Compound, Symmetry, Case, Method, Remark, Result
orthorhombic NiSi (nickel monosilicide), Pnma, "pair of oxygen atoms substituting for nickel in off-center positions, MnP structure type, 96-site cell, pair separation 2.50 Å (site separation 2.65 Å), no common host neighbour, each O with 3 Si neighbours", r2SCAN meta-GGA, -, displacement of O off the lattice site (the lower of its 2 distinct values) 1.14 Å; displacement of O off the lattice site (the higher of its 2 distinct values) 1.20 Å
"GB diffusion of Ag in fcc Rh, Σ9 (221)[1-10] symmetric tilt boundary", -, -, DFT (PBEsol), the same calculation in r2SCAN missed its lab check, "activation energy including any defect formation (along [1-10]) 2.35 eV; activation energy including any defect formation (along [11-4]) 2.63 eV; activation energy in the easiest direction minus the bulk's -1.47 eV; activation energy in the easiest direction minus the bulk's, plus the segregation energy -1.81 eV"
Ta48N12O40 (amorphous), -, formed by rapid cooling of the melt, DFT (PBEsol), not fully relaxed; a learned potential made the glass, density 11.8 g/cm³
the aqueous oxidation of the Si-Ge bond of SiH(OH)2-GeH3 (a cluster model of SiGe) by H2SO5, -, "3 further explicit waters, etchant at 1 mol/L, its parts already together, multistep oxidation", PBE0-D3(BJ)/SMD//B3LYP-D4, this method missed its lab check; ωB97M-V's barriers for Ge and SiGe are far above those from measured etch rates, "Gibbs energy barrier at 25 °C (largest rise from the reactants or any minimum reached first) 61.6 kJ/mol; log10 of the Eyring rate per bond in s⁻¹ (25 °C, 1 mol/L of preassociated etchant) 2.0"
wurtzite ZnO doped with 25% Cd on the cation sites, -, "(0001) film, -3% epitaxial strain, one Zn36Cd12O48 SQS supercell", r2SCAN+rVV10, -, mean Born effective charge of Zn (perpendicular to c) 2.10 e; mean Born effective charge of Zn (along c) 2.23 e; mean Born effective charge of Cd (perpendicular to c) 2.19 e; mean Born effective charge of Cd (along c) 2.34 e; mean Born effective charge of O (perpendicular to c) -2.12 e; mean Born effective charge of O (along c) -2.26 e
wurtzite ZnO, P63mc, "Tc on Zn's site, net spin 3 μB at charge +2 and 4 μB at charge +1, in a metastable form at charge +2", r2SCAN meta-GGA, "from an extrapolated curve; such barriers missed their lab check, and real ones can be far lower", classical capture barrier from the configuration-coordinate curves (electron capture at charge +2) 0.19 eV; Marcus capture barrier (electron capture at charge +2) 0.18 eV; Marcus capture barrier (hole capture at charge +1) 0.01 eV
"rearranged form of amorphous SiO2 with OH, after adsorbing 4.1 HF per nm²", -, "reaction HF(g) → HF(surface, split or whole), 1.45 nm² cell", RPBE//r2SCAN+rVV10, "not checked against measurements; a rebuilt layer, which a real surface needn't reach; one patch of a glass that a learned potential made", mean reaction energy (from 2.8 per nm² up to this coverage) -0.59 eV
tetragonal NbAl3 (niobium trialuminide), I4/mmm, "P(i) migration, in the (001) plane, along the fastest axis", r2SCAN+rVV10 + harmonic transition-state theory on rescaled r2SCAN geometries and vibrations, "not checked against measurements; most of the impurity would be trapped at vacancies, so a measured diffusivity would be lower", log10 of the diffusivity in m²/s (100 °C) -16.1; log10 of the diffusivity in m²/s (400 °C) -11.8; log10 of the diffusivity in m²/s (800 °C) -9.8; activation energy of diffusion (Arrhenius slope at 400 °C) 0.73 eV; log10 of the diffusion prefactor D0 in m²/s (400 °C) -6.4
alpha-alumina, R-3c, "Zr–F defect pair (Zr(Al)–F(O)), ground-state configuration in each charge state", DD-r2SCAN, not checked against measurements, "relaxation volume (charge +1, Fermi level at the valence band top) 13.1 Å³; relaxation volume (charge +1, Fermi level at the conduction band bottom) 21.2 Å³"
thermal Mo ALD on Mo(110) with Cp2MoCl2 dosed before H2O2, -, "doses: 10 Pa for 2 s then 100 Pa for 10 s, with 5 s purges", a mean-field microkinetic model on rev-vdW-DF2 (worse than guessing on published processes), "this model missed its lab check; the precursor already loosens a ligand as it lands; the model has no sink for the precursor's carbon, so any that stays limits growth; saturation is unsure, as dense layers rebuild the surface; no growth of Mo, with solid C favoured; that may be false, as this functional puts deposition too far uphill", net Mo growth per cycle (100 °C) 0.00 atoms/nm²; net Mo growth per cycle (200 °C) 0.00 atoms/nm²
O-deficient site (V_O) with added N close to the a-HfO2/a-InGa3Zn2O8 interface, -, "1.4 Å deep in a-InGa3Zn2O8, measured from interface 1", HSE06 hybrid DFT, one site in one model; the passivant doesn't stay bonded at the defect; its depth differs with its charge, "net spin moment (charge state +5) 0.00 μB; length of the N atom's shortest bond, to O (charge state +5) 1.202 Å; intrinsic atomic orbital (IAO) charge of the N atom (charge state +5) 0.32 e"
a-GaZnO (Ga:Zn = 5:1), -, "O atom (bonded to 3 Ga; 3.38 Å from the defect) at interstitial H (charge -1; as a hydroxyl; nearest metals Ga at 2.5 Å, Zn at 2.5 Å, Ga at 2.6 Å, Ga at 2.7 Å and Ga at 2.9 Å)", HSE06 on r2SCAN geometries, such values missed their lab check; a learned potential made the glass; metals trap two of the electrons, quadrupole coupling C_Q of ¹⁷O 6.35 MHz
AlN (aluminum nitride), -, "S–Ga defect pair (S(N)–Ga(Al)), ground-state configuration in each charge state", r2SCAN meta-GGA, not checked against measurements, transition level above valence band (0/-1) 4.68 eV; pressure coefficient of the transition level's height above the valence band (0/-1) 22 meV/GPa; pressure coefficient of the transition level's depth below the conduction band (0/-1) 21 meV/GPa
hexagonal Ru (ruthenium), P63/mmc, "cleavage along a (0001) plane doped with In at Ru sites, 1 In per 4 primitive in-plane unit cells (planar density 3.95 × 10¹⁴ cm⁻²), electrically neutral cell, fracture plane between layers initially 2.13 Å apart", r2SCAN meta-GGA, r2SCAN probably overstates the clean faces' magnetism, largest atomic magnetic moment (at a rigid opening of 0.45 Å) 0.43 μB; largest atomic magnetic moment (at a rigid opening of 0.54 Å) 0.47 μB; largest atomic magnetic moment (at a rigid opening of 0.65 Å) 0.50 μB; largest atomic magnetic moment (at a rigid opening of 0.9 Å) 0.54 μB; largest atomic magnetic moment (at a rigid opening of 1.4 Å) 0.62 μB; largest atomic magnetic moment (at a rigid opening of 2.2 Å) 0.68 μB
a-InZnO (In:Zn = 5:1), -, "O atom (bonded to 2 In and 1 Zn; 3.82 Å from the defect) at an O vacancy holding one H (charge -1; as H on metal; the missing O was bonded to 4 In; nearest metals In at 2.0 Å, In at 2.2 Å, In at 2.3 Å, In at 2.4 Å and Zn at 3.3 Å)", r2SCAN meta-GGA, "not checked against measurements; a learned potential made the glass; it may ionize in a larger cell; metals trap two of the electrons, and in HSE06 such forms are almost never as stable as charge +1; without the cell's charged background, about 0.2 eV higher per unit of positive charge; with the core hole its sign may differ", initial-state O 1s binding-energy shift (relative to its element's mean in the defect-free film) 0.21 eV; initial-state O 1s binding-energy shift (relative to the same atom without the defect) -0.18 eV
GaN (gallium nitride), -, "In–Be defect pair (In(Ga)–Be(Ga)), charge 0, spin 1/2, about C1 symmetry, nucleus: Ga with 4 N at 1.93 to 1.95 Å, 1.94 Å from the atom with the most spin", HSE06 hybrid DFT, the isotropic part lacks core polarization, principal ⁶⁹Ga hyperfine value (smallest in size) -95.6 MHz; principal ⁶⁹Ga hyperfine value (middle in size) -95.9 MHz; principal ⁶⁹Ga hyperfine value (largest in size) -97.6 MHz
rutile GeO2, P42/mnm, "interstitial Ar, in the lowest form on its migration path", HSE06 hybrid DFT, not checked against measurements, lowest principal value of the elastic dipole (positive if it expands the crystal) (charge 0) 16.4 eV; middle principal value of the elastic dipole (positive if it expands the crystal) (charge 0) 38.3 eV; highest principal value of the elastic dipole (positive if it expands the crystal) (charge 0) 38.3 eV
wurtzite AlN with oxygen substituted on 6.25% of anion sites and a compensating cation-vacancy concentration of 2.08% of cation sites, -, "(0001) film at 0% biaxial strain, Al47N45O3 cell, uniform polarization reversal through the layered hexagonal structure", r2SCAN+rVV10, -, volume per cation site (at the transition state) 18.26 Å³; c/a ratio (at the transition state) 1.411; computed band gap (at the transition state) 4.30 eV
"Co(0001), with a full layer of H in fcc hollows", -, "band of the in-plane vibration of H bonded to three Co (the 2nd highest in wavenumber of 4 such; 19 modes per cell), slab model with a cell area of 0.8 nm²", DFT (PBEsol), not checked against measurements, "infrared intensity (per cell, field normal to the surface) 0.0 km/mol"
cubic Ta (tantalum), Im-3m, "Fe diffusion by exchange with a vacancy, occupying the Ta lattice site, associated with a missing Ta atom", optB86b-vdW on r2SCAN geometries, not checked against measurements, migration barrier (in all three dimensions) 1.56 eV; top of the highest hop in which the guest moves (above the lowest guest-vacancy pair) 1.56 eV; solute-vacancy binding energy (positive if they attract) 0.37 eV
hexagonal VN (vanadium nitride), P-6m2, Cd(i) migration, RPBE on r2SCAN geometries, not checked against measurements, migration barrier (within the (001) plane) 1.59 eV; upper bound on the migration barrier (in all three dimensions) 1.75 eV; solution energy at the highest saddle (against bulk Cd) 16.75 eV
amorphous SiOₓ with x = 1.5 (modelled as Si44O66), -, "reaction Si-Si + H2 → Si-H + H-Si of one molecule with one Si-Si bond, at one 2.36 Å bond picked for a low transition state, with the attacked Si bonded to 2 O and 2 Si, and the leaving Si to 2 O and 2 Si at angles of 97°, 115° and 117° to the bond", r2SCAN+rVV10, "barely checked against measurements; the glass is a bond-switching model; other bonds change too; probably about 0.2 eV too low, to judge by coupled cluster on molecules; the highest of 2 saddles", transition-state energy (relative to the free gas and the empty glass) 1.76 eV; activation barrier (from the molecule's lowest state beside the bond) 1.43 eV
monoclinic gallium oxide, -, "Si–Li defect pair (Si(Ga)–Li(Ga)), ground-state configuration in each charge state", r2SCAN meta-GGA, not checked against measurements, relaxation volume (charge 0) -3.5 Å³
O interstitial in amorphous In-Ga-Zn-O (In:Ga:Zn = 5:1:6), -, "at a site where it rests at charge 0 as a peroxide ion, with O bonded to In at 2.17 Å, Zn at 2.21 Å, In at 2.55 Å, and O bonded to In at 2.13 Å, In at 2.38 Å, In at 2.41 Å", HISS, "a learned potential made the glass; not checked against measurements, and a related check on crystals missed; a single hole may be bound too weakly; one site in one model; a lower form of another sort isn't counted", transition level below conduction band (-1/-2) 1.86 eV; transition level above valence band (-1/-2) 1.09 eV
Sb_Se point defect in suspended monolayer 1T-SnSe2, -, -, rev-vdW-DF2, the same atoms are lower as another defect; such values missed their lab check, transition level above valence band (+2/+1) -0.68 eV; transition level below conduction band (+2/+1) 1.40 eV; transition level relative to the vacuum level (+2/+1) -6.86 eV
O vacancy in the interfacial region between Al2O3 and the In-terminated InAs(001) substrate, -, "1.8 Å into the amorphous Al2O3 from interface 2, the lower cation-terminated (001) face of InAs against Al2O3, at a site bonded to 3 Al, Fermi level at the VBM of InAs, against O2 molecules", r2SCAN meta-GGA, one site in one model; not checked against measurements, formation energy (charge 0) 6.11 eV
single P atom adsorbed on monolayer 1T-ZrS2, -, -, HSE06+D3(BJ)//r2SCAN+rVV10, not checked against measurements, adsorption energy from the free atom (negative if bound) -1.657 eV
amorphous In2O3 (a-In2O3), -, "In atom (bonded to 6 O at 2.08 to 2.33 Å), quenched sample no. 6, free of defects", HSE06 on r2SCAN geometries, "such values missed their lab check, which had only other elements; a learned potential made the glass", quadrupole coupling C_Q of ¹¹⁵In -209 MHz
monoclinic (P21/c) Hf0.5Zr0.5O2 with Sc on 3.12% of the cation sites and F on 1.56% of the anion sites, -, "stress-free, one quasi-random Zr16Hf15ScO63F cell", r2SCAN meta-GGA, not checked against measurements, energy relative to the polar Pca21 phase -54.5 meV per formula unit
reaction cyclo[C(CH2)CCHCHCH]* → cyclo[C(CH)CCHCHCH]* + H* on Si-terminated PtSi(011) (axes b < a < c) precovered with 15.8 Si per nm², -, periodic surface cell of 1.58 square nanometres, rev-vdW-DF2, "this method missed its lab check on clean surfaces' barriers; the surface itself rearranges; the layer rearranges into a higher form than its reference, and a lower one may exist; the search may have missed a lower arrangement of the layer", "activation barrier from the adsorbed reactant 1.40 eV; energy of the transition state less that on the clean surface, both relative to the gas -0.19 eV"
"fluorinated anatase TiO2(101), with 5.2 terminal F and 5.2 bridging F per nm²", -, "recoil ejection of O from the surface, 1.16 nm² slab at 0 K, O launched along the outward normal from 1.99 Å below the top atom, 3 bonds to substrate Ti", r2SCAN meta-GGA, -, mean length of its O-Ti bonds to the surface (before the kick) 1.96 Å; Bader charge of the kicked O (before the kick) -1.14 e; mean Bader charge of the Ti bonded to it (before the kick) 2.33 e
3C-silicon carbide, F-43m, "Ag at the Si position, μ_tot(q = -1) = 2 μB, μ_tot(q = -2) = 1 μB", HISS, the spin is unsure; such values missed their lab check, vertical emission energy if radiative (electron capture at charge -1) 0.09 eV; vertical photoionization energy (electron release from charge -2) 0.68 eV; vertical emission energy if radiative (hole capture at charge -2) 2.07 eV; vertical photoionization energy (hole release from charge -1) 2.67 eV